Computed values

1. bare Ru(0001), reaction C3H7O* + H2 → iPrOH + H* at a full inhibitor layer of isopropanol (bound by iPrOH → C3H7O* + ½ H2; 3.8 per nm²), 1.57 nm² cell, gas at 10 Pa: transition-state theory on r2SCAN+rVV10 (remark: this method missed its lab check on layers' densities and losses; a lower path may exist; the adsorbed molecule has a nearly broken bond) Arrhenius activation energy of the reaction from the adsorbed state at 250 °C 0.67 eV, log10 of the forward prefactor in s⁻¹ at 250 °C, with the adsorbed state as the initial state 12.7, common logarithm of the forward reaction rate coefficient (per second, from the adsorbed state) at 250 °C 6.3
2. pristine TiN(100), reaction SiMe2(nOct)(NMe2) → C12H28NSi* + H* (by C-H scission, on the surface's metal atoms; SiMe2(nOct)(NMe2) = (dimethylamino)dimethyl(octyl)silane), lateral cell area: 1.78 nm²: r2SCAN+rVV10 (remark: not checked against measurements) reaction energy with the products still adsorbed, referenced to the separated reactants -1.18 eV